Within transition-state theory on HSE06-D3(BJ)//r2SCAN+rVV10, the reaction [CHO2]* + Ru(tmm)(CO)3 → [CHO2]Ru(tmm)(CO)2* + CO (Ru(tmm)(CO)3 = tricarbonyl(trimethylenemethane)ruthenium) at a full inhibitor layer of HCOOH (bound by HCOOH + OH* → CHO2* + H2O; 1.4 per nm²), less one molecule per cell, on methylated amorphous SiO₂ with 2.8 Si-CH₃/nm² and 1.4 OH/nm² (model of SiOCH) (supercell area 1.45 nm², p_gas = 10 Pa) (remark: not checked against measurements; from a constrained structure, not a true saddle; one patch of a glass that a learned potential made; the slab may have a lower form; with estimated vibrations) is found to have a log10 of the rate constant of the reaction from the adsorbed state in s⁻¹ (250 °C) of -5.8.